DFT results

Task: estimate the HISS result for nitrogen incorporated in place of oxygen in an amorphous oxide of In, Ga and Zn in the atomic ratio 3:1:1 (O site with bonds to Zn (1.91, 1.94 Å) and In (2.10 Å) before defect formation, ε_F at the CBM, μ = ½E(N2) and ½E(O2)) (remark: a learned potential made the glass; not checked against measurements, and a related check on crystals missed; one site in one model; may include the glass's own relaxation).
Answer: defect formation energy, q = -1 4.17 eV

Q: What does r2SCAN+rVV10//rev-vdW-DF2 give for CHCHC(C)O adsorbed on Ru(10-15) (remark: the same calculation in rev-vdW-DF2 missed its lab check)?
A: The formation energy E_f with respect to gaseous CH4, H2O and H2 is 3.91 eV.

Q: What does HISS give for Cl_O in amorphous In-Ga oxide (In:Ga = 3:1) (O site with bonds to Ga (1.84, 1.88 Å) and In (2.18 Å) before defect formation, ε_F at the CBM, μ = ½E(Cl2) and ½E(O2)) (remark: a learned potential made the glass; not checked against measurements; one site in one model; the ion has left its site, so it's more like an interstitial near a neutral vacancy)?
A: The defect formation energy, q = -1 is 3.74 eV.

Q: What does rev-vdW-DF2 give for CH3CHI_ads on rhodium (111) (remark: this method missed its lab check; some starts fell apart, so it may be short-lived)?
A: The formation energy E_f with respect to gaseous CH4, HI and H2 is 1.95 eV.

Q: What does rev-vdW-DF2 give for cyclo[CH2CH2CH2CH2CH]* on Mo(111) (remark: this method missed its lab check)?
A: The reaction energy of formation from gaseous CH4 and gaseous H2 is 3.12 eV.

Task: estimate the optB88-vdW//rev-vdW-DF2 result for CH2C(CH)CH2/ε-TaN(10-11) (N-terminated surface) (remark: the same calculation in rev-vdW-DF2 missed its lab check).
Answer: reaction energy of formation from gaseous CH4 and gaseous H2 2.47 eV

Task: estimate the optB88-vdW//rev-vdW-DF2 result for hydrogen adatom on the silicon-terminated TaSi2(10-12) surface (remark: the same calculation in rev-vdW-DF2 missed its lab check).
Answer: ΔE_f (vs. H2(g)) -0.33 eV

Q: What does optB88-vdW//rev-vdW-DF2 give for CH3O adsorbed on the Si-terminated Mo3Si(110) surface (remark: the same calculation in rev-vdW-DF2 missed its lab check)?
A: The formation energy E_f with respect to gaseous CH4, H2O and H2 is 0.10 eV.

Task: estimate the HISS result for N on O's site in amorphous In-Ga oxide (In:Ga = 1:2) (at an O site originally bonded to Ga at 1.81 Å, Ga at 1.86 Å, In at 2.06 Å, Fermi level at the conduction band minimum, against ½N2 and ½O2) (remark: a learned potential made the glass; not checked against measurements, and a related check on crystals missed; one site in one model).
Answer: defect formation energy, q = +1 6.73 eV and defect formation energy, q = -1 3.79 eV

Task: estimate the rev-vdW-DF2 result for SiCl3 adsorbed on Ni(111) (remark: this method missed its lab check).
Answer: formation energy E_f with respect to gaseous HCl, SiH4 and H2 -3.80 eV

Task: estimate the RPBE//rev-vdW-DF2 result for SiHOCH(CH2N(CH3)2)(CH3) adsorbed on the Cu(111) surface (remark: the same calculation in rev-vdW-DF2 missed its lab check).
Answer: ΔE_f (references: CH4(g), NH3(g), H2O(g), SiH4(g), H2(g)) 5.74 eV

Q: What does HSE06 (relaxed in HSE06) give for O interstitial in an amorphous In-Ga mixed oxide (In:Ga = 1:1 by moles of metal) (at a site where it rests at charge 0 as a peroxide ion, with O bonded to In at 2.17 Å, In at 2.19 Å, and O bonded to Ga at 1.96 Å, Ga at 2.20 Å, In at 2.29 Å, Fermi level at the conduction band minimum, against ½O2) (remark: a learned potential made the glass; not checked against measurements, and a related check on crystals missed; one site in one model)?
A: The defect formation energy, q = 0 is 1.07 eV, the defect formation energy, q = -1 is 0.60 eV and the defect formation energy, q = -2 is -0.95 eV.

Task: estimate the rev-vdW-DF2 result for Ir(CH3)(CO)3 adsorbed on Al/Ir-terminated IrAl(110) (remark: this method missed its lab check; some starts fell apart, so it may be short-lived).
Answer: formation energy w.r.t. Ir(s) + CH4(g) + H2O(g) + H2(g) 4.30 eV

Q: What does optB88-vdW//rev-vdW-DF2 give for CHCHCHC adsorbed on Al/Ni-terminated NiAl(110) (remark: the same calculation in rev-vdW-DF2 missed its lab check)?
A: The reaction energy of formation from gaseous CH4 and gaseous H2 is 5.29 eV.

Task: estimate the RPBE//rev-vdW-DF2 result for CH3O on the Al/Rh-terminated (110) surface of RhAl (remark: the same calculation in rev-vdW-DF2 missed its lab check).
Answer: formation energy E_f with respect to gaseous CH4, H2O and H2 1.06 eV

Q: What does DFT (r2SCAN) give for an O vacancy near the interface of SiO2 on Si(001) (model 2) (0.2 Å into the amorphous SiO2 from interface 1, at a site bonded to 2 Si, Fermi level at the VBM of Si, against O2 molecules) (remark: one site in one model; not checked against measurements)?
A: The formation energy (q = +1) is 7.57 eV and the formation energy (q = 0) is 5.31 eV.

Q: What does DD-PBE0 give for oxygen interstitial in melt-quenched amorphous InGaZnO4 (3 K/ps) (at a site where it rests at charge 0 as a peroxide ion, with O bonded to Ga at 1.98 Å, In at 2.13 Å, and O bonded to Zn at 2.01 Å, In at 2.23 Å, Fermi level at the conduction band minimum, against ½O2) (remark: a learned potential made the glass; not checked against measurements, and a related check on crystals missed; a single hole may be bound too weakly; one site in one model)?
A: The defect formation energy, q = -1 is 0.05 eV.

Q: What does optB88-vdW//rev-vdW-DF2 give for AlO adsorbed on Al-terminated RuAl(100) (remark: the same calculation in rev-vdW-DF2 missed its lab check)?
A: The formation energy referenced to solid Al and gas-phase H2O and H2 is -1.46 eV.

Q: What does r2SCAN+rVV10//rev-vdW-DF2 give for Ru(cyclo[CH2CHCHCHCHCH]) adsorbed on Ru/Si-terminated CsCl-type RuSi(110) (remark: the same calculation in rev-vdW-DF2 missed its lab check)?
A: The formation energy referenced to solid Ru and gas-phase CH4 and H2 is 6.79 eV.

Task: estimate the DFT (r2SCAN) result for O interstitial in an amorphous Ga-Zn mixed oxide (Ga:Zn = 5:1 by moles of metal) (at a site where it rests at charge 0 as a peroxide ion, with O bonded to Ga at 1.84 Å, and O bonded to Ga at 1.87 Å, Ga at 1.93 Å, Fermi level at the conduction band minimum, against ½O2) (remark: a learned potential made the glass; not checked against measurements, and a related check on crystals missed; a single hole may be bound too weakly; one site in one model; a lower form of another sort isn't counted).
Answer: defect formation energy, q = -1 -0.03 eV

Task: estimate the r2SCAN+rVV10//rev-vdW-DF2 result for the Si-terminated HfSi(210) slab with SiBr2I adsorbed (bulk axes b < c < a) (remark: the same calculation in rev-vdW-DF2 missed its lab check).
Answer: E_form using HBr, SiH4, HI and H2 gases as references -4.61 eV

Q: What does hybrid DFT (HSE06) give for an O vacancy near the interface of amorphous Al2O3 on amorphous InGaZn4O7 (6.4 Å into the amorphous InGaZn4O7 from interface 1, at a site bonded to 1 Ga + 1 In + 2 Zn, Fermi level at the VBM of amorphous InGaZn4O7, against O2 molecules) (remark: one site in one model; not checked against measurements)?
A: The formation energy (q = +1) is 1.27 eV and the formation energy (q = 0) is 3.07 eV.

Q: What does HISS give for interstitial O in amorphous In-Ga-Zn oxide (In:Ga:Zn = 2:1:1) (at a site where it rests at charge 0 as a peroxide ion, with O bonded to Zn at 2.09 Å, Zn at 2.13 Å, In at 2.36 Å, and O bonded to Ga at 1.95 Å, Zn at 2.08 Å, In at 2.36 Å, Fermi level at the conduction band minimum, against ½O2) (remark: a learned potential made the glass; not checked against measurements, and a related check on crystals missed; one site in one model; includes a lasting rearrangement of the glass)?
A: The defect formation energy, q = -2 is -2.19 eV.

Task: estimate the rev-vdW-DF2 result for Co(CH3NC(CH3)NCH2)(Me-amd) adsorbed on Al/Co-terminated CoAl(110) (Me-amd: N,N'-dimethylacetamidinate) (remark: this method missed its lab check).
Answer: formation energy w.r.t. Co(s) + CH4(g) + NH3(g) + H2(g) 7.39 eV

Q: What does DD-PBE0 give for F interstitial in 2:2:1 (In:Ga:Zn) amorphous In-Ga-Zn oxide (fluoride site at q = -1, bond lengths F–Ga 2.15 and 2.25 Å, F–In 2.27 Å, E_F at the CBM, relative to ½F2) (remark: a learned potential made the glass; not checked against measurements; one site in one model)?
A: The defect formation energy, q = -1 is -3.25 eV.

Q: What does hybrid DFT (HSE06) give for near-interface oxygen vacancy in a-Al2O3/a-InGa3Zn2O8 (at a depth of 1.9 Å in amorphous Al2O3 from interface 2, 2-fold coordinated by Al, E_F = E_VBM of a-InGa3Zn2O8, relative to molecular O2) (remark: one site in one model; not converged with the cell's size; a lower structure may be missing; not checked against measurements)?
A: The formation energy (q = +2) is -2.10 eV.

Task: estimate the rev-vdW-DF2 result for CH2CCHCCH2 adsorbed on Al/Sc-terminated Al3Sc(111) (remark: this method missed its lab check).
Answer: reaction energy of formation from gaseous CH4 and gaseous H2 5.45 eV

Task: estimate the HISS result for an O vacancy near the interface of the (001) face of monoclinic HfO2 on amorphous SiO2 (4.6 Å into the amorphous SiO2 from interface 2, at a site bonded to 2 Si, Fermi level at the VBM of monoclinic HfO2, against O2 molecules) (remark: one site in one model; not checked against measurements).
Answer: formation energy (q = +1) 3.87 eV and formation energy (q = 0) 5.54 eV

Task: estimate the rev-vdW-DF2 result for adsorbed SiCH3 on tetragonal MoSi2(112) (Si termination, 14.5 O/nm² preadsorbed) (surface cell area 1.24 nm²) (remark: this method missed its lab check on clean surfaces; the surface itself rearranges; the layer rearranges into a higher form than its reference, and a lower one may exist; the layer has a lower arrangement that the search missed; may include a further rebuilding of the surface).
Answer: formation energy E_f with respect to gaseous CH4, SiH4 and H2 1.13 eV and adsorption energy difference from the bare surface (positive if weaker) 1.30 eV

Task: estimate the HISS result for an O vacancy occupied by two H in amorphous Ga-Zn oxide with Ga:Zn = 2:1 (averaged over sites, E_F = CBM, ½O2 and ½H2 references) (remark: a learned potential made the glass; not checked against measurements).
Answer: defect formation energy, q = +2 5.27 eV and defect formation energy, q = 0 4.40 eV

Q: What does HISS give for one absorbed water molecule (undissociated or split into a hydroxyl pair) in an amorphous oxide with cation ratio In:Ga:Zn = 1:1:4 (at a site beside a void where it rests at charge 0 as two hydroxyls, with O bonded to Zn at 1.97 Å, Zn at 1.98 Å, Zn at 2.00 Å, and O bonded to Zn at 1.88 Å, Zn at 2.10 Å, Ga at 2.14 Å, Fermi level at the conduction band minimum, against water vapour) (remark: a learned potential made the glass; not checked against measurements, and a related check on crystals missed; without dispersion; one site in one model)?
A: The defect formation energy, q = 0 is -1.63 eV.

Task: estimate the RPBE//rev-vdW-DF2 result for Mo(HBr)(NH)Br* on the Mo/N-terminated β-Mo2N(001) surface (remark: the same calculation in rev-vdW-DF2 missed its lab check; the program warned about an electronic state).
Answer: formation energy w.r.t. Mo(s) + HBr(g) + NH3(g) + H2(g) -0.89 eV